Mg₂Ta₇V₂Be₃₂C₂₆ in R3m by r²SCAN => formation enthalpy -0.34 eV/atom
CaNi₃Se₄ in P2₁/c by r²SCAN => volume per atom 18.9 Å^3/atom
AlSi₃ in P6₃/mmc by r²SCAN => mass per unit volume 2.15 g cm⁻³, E_hull (compound itself excluded from the hull) 203 meV/atom, E_coh 4.20 eV/atom, DOS(E_F) 0.30 per eV per atom
Li₆Mg₆GaAlP₈ in F4̄3m by r2SCANh => formation enthalpy -0.85 eV/atom